DFT results

Within r2SCAN+rVV10, Pca21-phase ZrO2 containing Ce on 12.5% of the cation sites, the dopants grouped on adjacent sites (zero stress, Zr28Ce4O64 supercell, homogeneous switching via Pbcm with O atoms crossing the cation planes) is found to have a volume per cation at the transition state of 33.96 Å^3 and a theoretical VBM–CBM gap (at the transition state) of 2.3 eV.

Within r2SCAN-D4//ωB97X-D3(BJ), the gas-phase dissociation InMe2I → InMeI + CH3 (remark: not checked against measurements) is found to have an energy required to break the bond at T = 0 K of 2.33 eV.